Computed values

According to DD-PBE0, self-trapped holes (a peroxide at charge +2) in amorphous InGaZnO4 of low density (4.75 g/cm³) (on atoms within a few Å of an O site at the top of the valence band, originally bonded to Zn at 1.91 Å, Zn at 1.98 Å, In at 2.06 Å) (remark: a learned potential made the glass; not checked against measurements, and a related check on crystals missed; one site in one model) has a transition level below conduction band (+2/0) of 2.64 eV and a transition level above valence band (+2/0) of 1.63 eV.